DFT results

NaMgSb (space group F-43m) by PBEsol → bulk modulus B<sub>0</sub> 34 GPa